Simulation summary

[LC-ωPBE-D3(BJ)/SMD//B3LYP-D4] the aqueous cleavage of the Ta-O bond of TaO(OH)2-OTaO(OH)2 (a cluster model of Ta2O5) by acetic acid, 3 further explicit waters, etchant at 1 mol/L, a path on which the metal first binds the new group (remark: this method missed its lab check; the change with temperature is unreliable; the metal has fewer neighbors than in many solids, so may react far more easily than its film; the metal may hold too few waters; ωB97M-V's barriers on metals are below measured ones; forms with a further bridge, which can be much lower, were left out): log10 of the pseudo-first-order Eyring rate constant per bond in s⁻¹ at 80 °C and 1 mol/L etchant = 4.7
[ωB97M-V/SMD//B3LYP-D4] wet-etch step in which aqueous HF2⁻ breaks the SiH2-Si bond on a Si(100)-like edge of the H-capped Si10 cage, 3 further explicit waters, etchant at 1 mol/L, associative path (remark: this method missed its lab check; rough, as its top isn't a saddle; B3LYP-D4 and ωB97M-V disagree, so the saddle may be misplaced): log10 of the pseudo-first-order Eyring rate constant per bond in s⁻¹ at 25 °C and 1 mol/L etchant = -2.7, log k2 (Eyring, per bond, k2 in M⁻¹ s⁻¹, 25 °C, infinite dilution) = -2.7
[r2SCAN-D4/SMD//B3LYP-D4] aqueous cleavage of the Si-N bond of Si(OPO(OH)2)(OH)2-NHSiH3 (a cluster model of nitride in phosphoric acid) by HO2⁻ (keeping its O-O bond), 3 further explicit waters, etchant at 1 mol/L, associative path (remark: this method missed its lab check; the change with temperature is unreliable; ωB97M-V's Si-N barriers are far below those from measured etch rates): log10 of the pseudo-first-order Eyring rate constant per bond in s⁻¹ at 80 °C and 1 mol/L etchant = 5.9
[DLPNO-CCSD(T)/CBS//B3LYP-D4 plus ωB97M-V/SMD solvation] water-induced Si–Br bond scission in the Si(SiH3)3–Br cluster model of post-halogen-etch Si in aqueous media, no further explicit waters, etchant at 1 mol/L, direct path with no adduct (remark: this method missed its lab check; the change with temperature is unreliable; rough, as its top isn't a saddle): log10 of the pseudo-first-order Eyring rate constant per bond in s⁻¹ at 80 °C in pure water = -5.2, log10 of the pseudo-first-order Eyring rate constant per bond in s⁻¹ at 160 °C in pure water = -2.6
[LC-ωPBE-D3(BJ)/SMD//B3LYP-D4] breaking of the P-O bond of PH(O)(OCH2CH3)-OCH2CH3 by acid hydrolysis with H3O⁺ as the aqueous etchant, 3 further explicit waters, etchant at 1 mol/L, associative path (remark: this method missed its lab check; probably too high, as the hydronium must stay beside the bond): log10 of the pseudo-first-order Eyring rate constant per bond in s⁻¹ at 25 °C and 1 mol/L etchant = -8.4
[PBE0-D3(BJ)/SMD//B3LYP-D4] scission of the Si-N bond of Si(NH2)2(OH)-NHSiH3 (a Si3N4 model cluster) by OH⁻ in aqueous solution, 2 further explicit waters, etchant at 1 mol/L, associative path (remark: this method missed its lab check; the change with temperature is unreliable; ωB97M-V's Si-N barriers are far below those from measured etch rates): log10 of the pseudo-first-order Eyring rate constant per bond in s⁻¹ at 80 °C and 1 mol/L etchant = 2.5
[r2SCAN-D4/SMD//B3LYP-D4] NH2O⁻-mediated Ge–Si bond scission in the SiGe model cluster Ge(OH)3-SiH3 in water, 3 further explicit waters, etchant at 1 mol/L, associative path (remark: this method missed its lab check; the change with temperature is unreliable; B3LYP-D4 and ωB97M-V disagree, so the saddle may be misplaced; ωB97M-V's barriers for Ge and SiGe are far above those from measured etch rates): log10 of the pseudo-first-order Eyring rate constant per bond in s⁻¹ at 80 °C and 1 mol/L etchant = -3.0
[ωB97M-V/C-PCM//B3LYP-D4] HF-mediated Si–O bond scission in the SiO2 model cluster Si(OH)2F-OSiH3 in water, 1 further explicit water, etchant at 1 mol/L, associative path (remark: this method missed its lab check; the change with temperature is unreliable): log10 of the pseudo-first-order Eyring rate constant per bond in s⁻¹ at 80 °C and 1 mol/L etchant = 1.7